Computed values

O-vacancy defect near the interface of an amorphous La2O3 film on amorphous HfO2, site in the amorphous La2O3 film, 4.5 Å off interface 2, CN = 4 (La) by r2SCAN meta-GGA (remark: one site in one model; shallow levels aren't counted; a lower structure may be missing) -> most stable defect charge state with the Fermi energy at the amorphous La2O3 valence-band edge 2 e, q at EF = E_CBM of amorphous La2O3 0.00 e